Calculated properties

aluminium monoselenide [No. 166] / vdW-DF3-opt2 / ρ_calc: 3.52 g/cc / energy above the lowest-energy combination of other phases: 6 meV atom⁻¹
TmAlSi [No. 63] / r2SCAN meta-GGA / ρ_calc: 6.60 g/cc / energy above the lowest-energy combination of other phases: -8 meV atom⁻¹ / total DOS at the Fermi energy: 0.27 per eV per atom